Computed values

At the r2SCAN level, wurtzite-phase GaN ((0001) film at -2% biaxial strain, uniform polarization reversal through the layered hexagonal structure) (remark: the same calculation in r2SCAN+rVV10 missed its lab check; real films switch at far lower fields) shows an intrinsic coercive field for forward switching, from the steepest slope of the energy path of 52.3 MV/cm and an ideal coercive field from the steepest point of the switching energy profile, backward of 52.3 MV/cm.
At the scalar-relativistic r2SCAN level, a two-atom system of uncharged Co and Ba in free space (lowest electronic state found) shows a relative energy E_rel of the second-lowest vs. the lowest electronic configuration found at 0.3 Å of 0.56 eV, a relative energy E_rel of the second-lowest vs. the lowest electronic configuration found at 0.45 Å of 0.84 eV, a relative energy E_rel of the second-lowest vs. the lowest electronic configuration found at 0.5 Å of 0.34 eV, a relative energy E_rel of the second-lowest vs. the lowest electronic configuration found at 0.6 Å of 0.50 eV, a relative energy E_rel of the second-lowest vs. the lowest electronic configuration found at 0.7 Å of 0.25 eV and a relative energy E_rel of the second-lowest vs. the lowest electronic configuration found at 0.8 Å of 0.78 eV.
At the ωB97M-V//ωB97X-D3(BJ) level, gaseous NiCl2(PH3)⁻ (anion of: dichloro(phosphine)nickel) shows a ground-state spin multiplicity (2S + 1) of 2.
According to rev-vdW-DF2, the reaction CH3N* → CH2N* + H* on Si-terminated NbSi2(10-12) (remark: not checked against measurements; the surface itself rearranges) has a reaction energy relative to isolated adsorbed species, without coadsorbate interactions of 0.22 eV.